First-principles data

According to PBE+D3(BJ), MoS2Se2Ta (space group #156) (under an applied pressure of 3 GPa) has a (V − V0)/V0 of -4.841 %.
According to DFT (PBEsol), Pd2Si (space group P-62m) (at 5 GPa) has a (V − V0)/V0 of -2.322 %.
According to DFT (PBEsol), N2TiW (space group #166) (under an applied pressure of 16 GPa) has a (V − V0)/V0 of -4.154 %.
At the PBE+D3(BJ) level, WPCl (space group P-6m2) (at 2 GPa) shows a (V − V0)/V0 of -2.841 %.
At the DFT (PBEsol) level, ilmenite-type CaO3Sn (under an applied pressure of 3 GPa) shows a (V − V0)/V0 of -2.203 %.
According to rev-vdW-DF2, ReS4W (space group #187) (under an applied pressure of 2 GPa) has a (V − V0)/V0 of -4.141 %.
At the DFT (PBEsol) level, NbO6RuSr2 (space group #123) (under an applied pressure of 4.5 GPa) shows a (V − V0)/V0 of -2.226 %.
According to DFT (PBEsol), PbSZr (space group #129) (under an applied pressure of 1.5 GPa) has a (V − V0)/V0 of -1.524 %.